Simulation summary

## intermetallic Cu3Ni3Sn2 in Pm, +1.2% (010) biaxial strain
PET-MAD-S 1.6 (machine-learned potential) results
ΔE vs. the undeformed cell: 2.578 meV per atom
average of the two in-plane principal stresses (tension taken as positive): 2.550 GPa

## Al2GaIn5N2P6 in Cm, under uniaxial strain of +2% in the [001] direction
GFN1-xTB (tight binding) results
ΔE vs. the undeformed cell: 2.193 meV per atom
applied uniaxial stress (σ > 0 for tension): 1.637 GPa

## Hg3ZnSTe3 in R3m, +1.8% shear strain between [11-20] and [0001]
PBEsol results
ΔE vs. the undeformed cell: 0.289 meV per atom
τ: 0.174 GPa

## intermetallic W3MoCu2Al10 in P4/mmm, +0.5% (001) biaxial strain
PET-OMat-S (machine-learned potential) results
ΔE vs. the undeformed cell: 0.802 meV per atom
average of the two in-plane principal stresses (tension taken as positive): 1.730 GPa

## intermetallic Gd4PtHg2Ga in Pmmm, ε = -2.25% along [010], all other strain components zero
SevenNet-l3i5 (machine-learned potential) results
ΔE vs. the undeformed cell: 3.451 meV per atom
applied uniaxial stress (σ > 0 for tension): -1.998 GPa

## SnGeSeTe in Pm, +3% biaxial strain in the (001) plane
r2SCAN+rVV10 results
ΔE vs. the undeformed cell: 10.13 meV per atom
average of the two in-plane principal stresses (tension taken as positive): 1.886 GPa

## C3H5N9 in P-1, -1% biaxial strain in the (001) plane
r2SCAN+D3(BJ) results
ΔE vs. the undeformed cell: 0.280 meV per atom
average of the two in-plane principal stresses (tension taken as positive): -0.450 GPa

## Ca2Nb2O7 in C2/m, +2% biaxial strain in the (001) plane, other dimensions held
r2SCAN results
remark: doubtful
ΔE vs. the undeformed cell: 7.463 meV per atom